(100)-oriented orthorhombic NiPdGe₂ surface (Pmn2₁, #31), 3.5 Å film; r²SCAN (remark: doubtful: it includes the strain energy of another functional's geometry); surface energy 1.1 J/m²
PdTe₂, slab cut parallel to the (101̄0) plane, about 10 Å thick, with S for the outermost Te; PBEsol; work function 5.5 eV
monoclinic Rb₂N₂O₃Se₂S (Pm, #6); PBEsol; density 3.051 g/cm³; mean distance to the nearest neighbour 1.771 Å; lattice constant a 5.665 Å; lattice constant b 6.259 Å; lattice constant c 6.745 Å; β of the conventional cell 96.06 °
(110)-oriented cubic MgCaGe surface (F4̄3m, #216), 4.8 Å film; PBE; ionization potential 3.3 eV